Calculated properties

formula  symmetry  case  functional  remark  result
PZT 50/50 (Pb2ZrTiO6)  R3m  Co_{Ti} center  r²SCAN  -  unpaired electron number in the q = +4 state 3; unpaired electron number in the q = +1 state 2; unpaired electron number in the q = 0 state 1; unpaired electron number in the q = -1 state 0.0; unpaired electron number in the q = -2 state 3; local magnetic moment on the Co atom in charge state +4, within its PAW sphere 1.18 Bohr magnetons
gaseous Ag(allyl)  -  name: (allyl)silver  G0W0@ωB97X-D3(BJ)//ωB97X-D3(BJ)  not checked against measurements  vertical ionization energy from occupied level 13 (counted from the HOMO, degenerate levels as one) 24.1 eV
reaction Si2Cl6* → 2 SiCl3* on Si-terminated IrSi(011) (axes b < a < c) precovered with 19.1 Ir per nm²  -  1.57 nm² surface supercell  harmonic transition-state theory on rev-vdW-DF2  this method missed its lab check on clean surfaces' barriers; the surface itself rearranges; DFT didn't follow the whole path; the saddle is mainly another motion than the bond's breaking; may be too fast, as any rise to the separated fragments isn't counted  log10(kf/s⁻¹) at 200 °C 5.5; log10(kf/s⁻¹) at 300 °C 6.7; log10(kf/s⁻¹) at 400 °C 7.6
tetragonal SrTiO3  I4/mcm  Co on Ti's site, charge -1, spin 2, about C1 symmetry, nucleus: Ti with 6 O at 1.88 to 2.05 Å, 3.89 Å from the atom with the most spin  HSE  hardly checked against measurements for such a metal; the ground state is unsure; some of the distortion may be the host's own  smallest-magnitude principal value of the ⁴⁷Ti hyperfine tensor -0.56 MHz; ⁴⁷Ti principal hyperfine coupling constant (intermediate in magnitude) -0.57 MHz; principal value of A(⁴⁷Ti) with the largest magnitude -1.62 MHz; a_iso^core(⁴⁷Ti) 0.11 MHz
amorphous SiO2 with OSiMe3 and OH coverages of 2.1 and 2.1 nm⁻² respectively  -  one impact of a neutral 25 eV Ar atom, 0° incidence, line of flight 1.65 Å from H located 1.5 Å above the top and 0.92 Å from O located 1.2 Å under the top, surface temperature 0 K  r2SCAN molecular dynamics  the total energy wasn't well conserved; one trajectory, not a mean; a learned potential made the glass  final kinetic energy Ek of the atoms left behind after a 357 fs simulation 8.91 eV; potential-energy increase ΔEp in the final frame, at 357 fs 11.09 eV; E_diss (damping into the surrounding solid, end of the 357 fs run) 6.32 eV
F-terminated Si(100)-(2×1), one F per dimer atom  -  etch step Br(g) → Br (on its neighbour Si), with the surface's Si-Si parted (the first reaction of Br• near the Si-Si dimer bond of (*Si)2(*SiF)SiF), surface unit cell of 1.18 nm²  RPBE//r2SCAN+rVV10  r2SCAN+rVV10 missed its lab check on barriers; a barrierless path may exist; a lower path may exist; another bond may react more easily; its electronic state is in doubt; other bonds change too; semilocal DFT tends to lower or remove radicals' barriers; the etchant has already bound at the start; the path was followed in a higher electronic state; the saddle may be that of another motion  forward activation energy, relative to the initial state (IS) 0.15 eV
non-polar orthorhombic (Pbcn) ZrO2 with Se on 6.25% of the anion sites  -  stress-free, Zr32O60Se4 cell  r2SCAN+rVV10  not checked against measurements  shortest axis of the pseudocubic unit cell 5.160 angstrom; length of the middle pseudocubic axis 5.194 angstrom; long-axis lattice parameter of the pseudocubic cell 5.665 angstrom
(110)-oriented CuCl surface  -  top Cu atom (originally bonded to 3 Cl) carrying 1 THF, surface unit cell of 1.60 nm²  r2SCAN+rVV10  the whole slab distorted, so it may not be the real surface  net Bader charge on the Cu atom 0.64 e; total Bader charge of the ligands 0.03 e; outward shift of the Cu atom 0.26 angstrom; shortest surface bond of the Cu atom 2.27 angstrom; CN of Cu to the surface (remaining bonds, excluding ligands) 3